Calculated properties

low-density non-crystalline InGaZnO4 (mass density 4.75 g/cm³), O atom (bonded to 2 In and 1 Ga; 3.42 Å from the defect) at interstitial H (charge +1; as a hydroxyl; nearest metals Zn at 2.6 Å, In at 2.6 Å, In at 2.7 Å, Ga at 3.3 Å and Ga at 3.6 Å) by DFT-r2SCAN (remark: such values missed their lab check; a learned potential made the glass; includes a lasting rearrangement of the glass) => ¹⁷O quadrupole coupling constant (C_Q) 6.20 MHz, asymmetry parameter η of the electric field gradient tensor 0.18
In-Ga-Zn oxide (amorphous, 10:1:1 metal atomic ratio), O atom (bonded to 3 In and 1 Ga; 3.79 Å from the defect) at interstitial H (charge +1; as a hydroxyl; nearest metals Zn at 2.2 Å, In at 2.6 Å, In at 2.7 Å, In at 2.8 Å and In at 2.9 Å) by HSE06 on r2SCAN geometries (remark: such values missed their lab check; a learned potential made the glass; the sign means little, as η is near 1) => ¹⁷O quadrupole coupling constant (C_Q) -0.65 MHz
amorphous In-Ga oxide (In:Ga = 3:1), O atom (bonded to 3 In; 2.54 Å from the defect) at an O vacancy holding one H (charge -1; as H on metal; the missing O was bonded to 4 In; nearest metals Ga at 1.6 Å, In at 2.2 Å, In at 2.3 Å, In at 2.6 Å and In at 3.7 Å) by LAK on r2SCAN geometries (remark: such values missed their lab check; a learned potential made the glass; it may ionize in a larger cell; metals trap two of the electrons, and in HSE06 such forms are almost never as stable as charge +1) => ¹⁷O quadrupole coupling constant (C_Q) 4.61 MHz
In-Ga-Zn oxide (amorphous, 2:2:1 metal atomic ratio), O atom (bonded to 1 In and 2 Ga; 2.86 Å from the defect) at interstitial H (charge +1; as a hydroxyl; nearest metals Ga at 2.3 Å, Ga at 2.5 Å, Ga at 2.5 Å, In at 2.6 Å and Zn at 3.0 Å) by LAK on r2SCAN geometries (remark: such values missed their lab check; a learned potential made the glass) => ¹⁷O quadrupole coupling constant (C_Q) 4.88 MHz